A neutral C vacancy in Y2SnC (space group R-3m) (28-atom cell, from the pure elements) was studied in r²SCAN+SOC (remark: doubtful: it includes the strain energy of another functional's geometry), where its energy of formation equals 1.49 eV.
Neutral antisite manganese on the nickel sublattice (Mn_Ni) (site 3 of 3) in Ni₆Pt₂FeMn₃ (space group Pmm2) (24-atom cell, chemical potentials of the pure elements) was studied in DFT (PBEsol) (remark: doubtful), where its energy of formation equals -0.23 eV.
Within DFT (PBEsol), a neutral F vacancy in a sheet of ZrF4 (40-atom cell, Zr-rich) is found to have an energy of formation of 1.17 eV.
Within DFT-LDA, a neutral antimony vacancy (V_Sb) (site 1 of 6) in ordered In₀.₃₇₅Ga₀.₆₂₅Sb (space group Pmm2) (32-atom cell, chemical potentials of the pure elements) (remark: doubtful: it includes the strain energy of another functional's geometry) is found to have an energy of formation of 3.02 eV.
Within DFT (PBEsol), neutral antisite nickel on the phosphorus sublattice (Ni_P) in Ni₅MnP (space group P4/mmm) (28-atom cell, chemical potentials of the pure elements) is found to have an energy of formation of 3.71 eV.
Within MACE-MPA-0+D3(BJ) (machine-learned potential), a neutral Li interstitial in double perovskite Cs2NaSbCl6 (space group Fm-3m) (30-atom cell, from the pure elements) is found to have an energy of formation of -1.29 eV.
Neutral interstitial zirconium (Zrᵢ) in GaZr₄GeC₂ (space group P-6m2) (32-atom cell, chemical potentials of the pure elements) was studied in r2SCAN meta-GGA (remark: doubtful), where its energy of formation equals 1.01 eV.
A neutral oxygen vacancy (V_O) (site 4 of 4) in TiZr₂GeO₈ (space group P1) (36-atom cell, chemical potentials of the pure elements) was studied in r2SCAN meta-GGA, where its energy of formation equals 6.26 eV.
Within r2SCAN meta-GGA, a neutral Fe vacancy (next to 4 Fe and 6 Ga) in ScFe5Ga7 (space group Cm) (26-atom cell, from the pure elements) is found to have an energy of formation of 1.70 eV.
A neutral Ti vacancy in TiTaCu (space group P4/nmm) (24-atom cell, from the pure elements) was studied in r²SCAN+SOC (remark: doubtful: it includes the strain energy of another functional's geometry), where its energy of formation equals 3.14 eV.
Within r²SCAN+rVV10, a neutral cobalt vacancy (V_Co) in Al₄CoRhRu₂ (space group R-3m) (32-atom cell, chemical potentials of the pure elements) (remark: doubtful: it includes the strain energy of another functional's geometry) is found to have an energy of formation of 1.88 eV.
A neutral tungsten vacancy (V_W) in WSiC₂ (space group R3m) (28-atom cell, chemical potentials of the pure elements) was studied in r2SCAN meta-GGA, where its energy of formation equals 2.34 eV.
The neutral lithium interstitial (Liᵢ) in MoWV₂S₈ (space group P-6m2) (36-atom cell, chemical potentials of the pure elements) was studied in optPBE-vdW (remark: doubtful: it includes the strain energy of another functional's geometry), where its energy of formation equals -1.91 eV.
A neutral lead vacancy (V_Pb) in Pb₂RbBr₅ (space group I4/mcm) (32-atom cell, chemical potentials of the pure elements) was studied in r2SCAN meta-GGA, where its energy of formation equals 4.16 eV.
A neutral sodium vacancy (V_Na) in GaCd₂NaO₄ (space group I-42m) (40-atom cell, chemical potentials of the pure elements) was studied in DFT (PBEsol), where its energy of formation equals 4.22 eV.
Within SevenNet-0 (machine-learned potential), a neutral silver vacancy (V_Ag) (site 1 of 4) in AlZn₂Ag₉ (space group P4/mmm) (24-atom cell, chemical potentials of the pure elements) is found to have an energy of formation of 0.54 eV.
Within DFT (PBEsol), a neutral oxygen vacancy (V_O) (next to 1 Si) in Cd₄GeSiO₈ (space group P2/m) (28-atom cell, chemical potentials of the pure elements) is found to have an energy of formation of 3.84 eV.
A neutral tungsten vacancy (Vac_W) (site 2 of 4) in W₇V (space group P4/mmm) (supercell size: 32 atoms, chemical potential limit: V-rich) was studied in DFT (PBEsol), where its energy of formation equals 4.12 eV.
Within HSE06+D3(BJ), a neutral zirconium vacancy (V_Zr) in ZrHfSe₃Te (space group P-3m1) (36-atom cell, chemical potentials of the pure elements) (remark: doubtful: it includes the strain energy of another functional's geometry) is found to have an energy of formation of 5.73 eV.
Within r2SCAN meta-GGA, neutral antisite silicon on the rhodium sublattice (Si_Rh) in RhTi₂Si₂ (space group P4/mbm) (30-atom cell, chemical potentials of the pure elements) is found to have an energy of formation of 2.77 eV.
Neutral antisite gold on the antimony sublattice (Au_Sb) in In₂Au₄SbBi (space group I4/mmm) (32-atom cell, chemical potentials of the pure elements) was studied in r²SCAN-L (remark: doubtful: it includes the strain energy of another functional's geometry), where its energy of formation equals 0.29 eV.
A neutral Hf vacancy in HfIrGe (space group Pnma) (24-atom cell, from the pure elements) was studied in HSE06 hybrid DFT (remark: doubtful: it includes the strain energy of another functional's geometry), where its energy of formation equals 3.01 eV.
Within r2SCAN meta-GGA, the neutral argon interstitial (Arᵢ) in Pt₆Mg₂B (space group P4/mmm) (36-atom cell, chemical potentials of the pure elements) is found to have an energy of formation of 6.17 eV.
Within r2SCAN meta-GGA, a neutral germanium vacancy (Vac_Ge) in VTiGe (space group I4/mmm) (30-atom cell, chemical potentials of the pure elements) is found to have an energy of formation of 3.97 eV.
Within SevenNet-l3i5+D3(BJ) (machine-learned potential), the neutral fluorine interstitial (Fᵢ) in ordered Mg₀.₅Zn₀.₅O (space group P2/m) (32-atom cell, chemical potentials of the pure elements) is found to have an energy of formation of 1.72 eV.
Within optB86b-vdW, a neutral tin vacancy (V_Sn) in Sn₂Al₃RuY₃ (space group P31m) (27-atom cell, chemical potentials of the pure elements) (remark: doubtful: it includes the strain energy of another functional's geometry) is found to have an energy of formation of 2.57 eV.
Neutral interstitial sulfur (Sᵢ) in rocksalt neptunium monosulfide (supercell size: 32 atoms, chemical potential limit: S-rich) was studied in MACE-MPA-0 (machine-learned potential), where its energy of formation equals 1.79 eV.
Within WC, neutral interstitial silicon (Siᵢ) in Al₄Zn₃Sr₂Si (space group P-4m2) (30-atom cell, chemical potentials of the pure elements) (remark: doubtful: it includes the strain energy of another functional's geometry) is found to have an energy of formation of 2.41 eV.
A neutral zinc vacancy (V_Zn) (site 1 of 2) in AlZn₃Zr₄ (space group P4/mmm) (32-atom cell, chemical potentials of the pure elements) was studied in PET-OMAD-S (machine-learned potential), where its energy of formation equals 1.91 eV.
Neutral interstitial silver (Agᵢ) in Ag₆AuPd (space group P-6m2) (24-atom cell, chemical potentials of the pure elements) was studied in DFT-LDA (remark: doubtful: it includes the strain energy of another functional's geometry), where its energy of formation equals 1.66 eV.
Within HSE06 hybrid DFT, the neutral boron interstitial (Bᵢ) in Ga₃U (space group Pm-3m) (supercell size: 32 atoms, chemical potential limit: U-rich) (remark: doubtful: it includes the strain energy of another functional's geometry) is found to have an energy of formation of 2.01 eV.
A neutral Pt vacancy (site 2 of 4) in Ca2MgPt7P3 (space group I-4m2) (26-atom cell, from the pure elements) was studied in r2SCAN meta-GGA, where its energy of formation equals 1.75 eV.